Ta on the Si site at the (131) twin boundary in C54 TiSi2, substituting on the most compressed Si site, one solute atom per 0.73 nm², with a the shortest axis and c the longest by r2SCAN (remark: not checked against measurements) -> impurity segregation energy with respect to a substitutional lattice site in bulk TiSi2 (negative if bound) -0.32 eV
Mg substituting for Ti at the coincidence interface of C54 TiSi2(001) with Si-terminated 3C-SiC(111), substituting for Ti 1.0 Å from the interface plane, one solute atom per 0.59 nm², matched at 3:7 surface cells, rotated by 10.7°, SiC strained by 1.6% and 1%, with a the shortest axis and c the longest by r2SCAN (remark: not checked against measurements; an idealized interface, with no sites tried inside the SiC) -> impurity segregation energy with respect to a substitutional lattice site in bulk TiSi2 (negative if bound) -0.95 eV